First-principles data

## CaAsP₂ in P1̄, temperature: 300
r2SCAN results
share of the heat-carrying phonons' scattering that is by four-phonon collisions at 300 K by the Boltzmann equation in r2SCAN: 7.7 %
free path beyond which half of the heat is carried at 300 K by the Boltzmann equation in r2SCAN: 21.6 nm
rise in the lattice thermal conductivity in r2SCAN at 300 K with one isotope of each element: 0.4 %